With r2SCAN, we obtain for tetragonal Bi2Ta3NbGe4Sb2 (I4mm, #107) (remark: doubtful: it includes the strain energy of another functional's geometry) a formation enthalpy of -0.11 eV/atom.